Simulation summary

Compound  Space group  Case  Method  Result  measured
Pd4NaSi4  I4/m  -  r2SCAN  density 5.71 g/cm³; cohesive energy 4.37 eV/atom; states at Fermi level 0.271 per eV per atom  -
Al3MnTa2  R-3m  -  r2SCAN  formation energy -0.36 eV per atom  -
Sn12Al23AgTe12  P1  -  HSEsol  magnetic moment 0.00 μB per atom  -
PdFeTi2(211) surface  Fm-3m  -  r2SCAN  work function 3.77 eV  -
Be2ZnO3  I-4m2  -  HSEsol  magnetic moment 0.00 μB per atom  -
cubic Laves phase Mo2Zr  -  -  r2SCAN  density 8.58 g/cm³; energy above competing phases -106 meV/atom; cohesive energy 5.78 eV/atom; states at Fermi level 0.50 per eV per atom  density = 8605 kg/m³ (C15 Laves, polycrystal, X-ray density)
Cd2Yb3As2Se2  R-3m  -  HSE06  calculated band gap 1.23 eV  -
Ru12CrGe10As  P3  -  r2SCANh  volume 14.1 Å³ per atom  -
ZnSr6Ba23O30  P1  compare: mixture  PBEsol against the same mixture relaxed again  energy in PBEsol above the mixture of its competing phases 32 meV per atom  -
Bi3GeVMoO12  Fdd2  (103) surface  r2SCAN  surface energy 0.38 J/m²  -
Al4MgSc5  P4/mmm  -  r2SCAN  bulk modulus 74 GPa  -
PdInGa  F-43m  (210) surface  r2SCAN  surface energy 0.95 J/m²  -